First-principles data

[PW91] ZrTiSi2 in Pmn21, No. 31, (010) surface, 20.3 Å film: vacuum work function = 2.73 eV
[r2SCAN] LuBa2Cu3O6 in P4/mmm, (101) surface, 10.9 Å film (remark: doubtful): vacuum work function = 3.41 eV
[optB88-vdW] Nb2AsP in Imm2, No. 44, (100) surface, 10.0 Å film: vacuum work function = 4.84 eV
[SCAN] AuSbTe2 in R3m, No. 160, (11-20) surface, 8.3 Å film: vacuum work function = 5.20 eV